Simulation summary

When SnSi2 (Cm) is calculated with DFT (PBEsol), the volume is 24 Å³ per atom.